Task: estimate the r2SCAN+rVV10 result for TiRhAs (space group No. 62).
Answer: theoretical band gap 0.00 eV

Task: estimate the HSE06 result for Cr$_{3}$IrS$_{6}$ (space group No. 148).
Answer: theoretical band gap 1.45 eV

Q: What does r2SCAN give for MoIr (space group No. 141) (spin polarisation off)?
A: The theoretical band gap is 0.00 eV.
Experiment gives MoIr (Pmma) a band gap of 0 eV (a metal, no gap).

Task: estimate the HSE06 result for LaOsO$_{4}$ (space group No. 14).
Answer: theoretical band gap 2.28 eV

Task: estimate the r2SCAN result for HfBeB2 (space group Pnma).
Answer: theoretical band gap 0.00 eV

Task: estimate the HSE06 result for calcite-type YbBO$_{3}$.
Answer: theoretical band gap 4.53 eV

Task: estimate the r2SCAN result for CaRuO3(O2) (space group C2/m).
Answer: theoretical band gap 0.54 eV

Q: What does r2SCAN give for Gd$_{3}$Nb$_{4}$O$_{3}$ (space group No. 12)?
A: The theoretical band gap is 0.00 eV.